First-principles data

Formula, Method, Remark, Thermochemical reaction threshold ΔE(0 K) [eV]
electron-impact cracking of TiF4(NH3) gas to TiF4⁺ + NH3 + 2e⁻, PBE0-D3(BJ)//ωB97X-D3(BJ), not checked against measurements, 15.04